SrAs2O6 [P-31m], (2-1-12) surface by r²SCAN → γ_surf 0.83 J/m²
Fe5SiB2 [I4/mcm], (112) surface plane by r²SCAN → γ_surf 2.39 J/m²